Calculated properties

At the HISS level, the orthorhombic WTa11 (010) surface [Cmmm] (13.9 Å slab) (remark: doubtful: it includes the strain energy of another functional's geometry) shows a surface energy γ of 2.83 J/m².
At the DFT (r2SCAN) level, the (10-10) surface plane of trigonal caesium hexachloroplumbate(IV) [P-3m1] (18.9 Å slab) shows an ionization potential (IP) of 6.68 eV.
According to DFT (r2SCAN), the (010) surface of CeRuSn [C2/m] (9.5 Å film) has a workfunction of 3.78 eV.
At the DFT (r2SCAN) level, orthorhombic InAl3PAsSb2 [Amm2] shows an average volume per atom of 26.7 Å^3/atom.
At the HSEsol level, a neutral Mo-on-Te antisite (next to 1 Mo and 2 W) in a sheet of W2MoS4Te2 (27-atom cell) (remark: doubtful) shows an electron affinity χ of 3.30 eV.
At the DFT (PBEsol) level, monoclinic ZnPdLi2O4 [P2/m] (remark: doubtful: the gap is so narrow that the bands may be inverted) shows a me* of 1.38 m_0.
According to N12, cubic BiAg6PSe8 [F-43m] has a calculated band gap of 0.00 eV.
According to hybrid DFT (HSE06), monoclinic ZrTl4Te4 [C2/m] has a calculated maximum bandgap in the neighbourhood of the Fermi energy of 0.889 eV and a calculated electronic gap between occupied and empty levels of 0.889 eV.